Simulation summary

Measurements on BiSI (Pnma) find an ionisation energy of 6.1 eV (approximate; BiOI contamination observed on sample surface). Calculations on the (010) surface of demicheleite-(I) (BiSI) in Pnma (8.4 Å film) with PBE0@PBE yield an E_vac − E_VBM of 7.1 eV.
With PBE, we obtain for a (100) thin film of TaWGe2Si2 (around 8 Å in thickness, indices relative to the ordered structure's axes, outermost Ge exchanged for Sn) a work function Φ of 4.5 eV.
With PBEsol, we obtain for the tetragonal HfNi2GaAs (100) surface in #107 (slab thickness = 3.8 Å) a calculated E_g of 0.0 eV.
Calculations on orthorhombic Cu2GaAlO4 in #58 with MACE-MPA-0+D3(BJ) (machine-learned potential) yield a V/N of 11 Å^3/atom.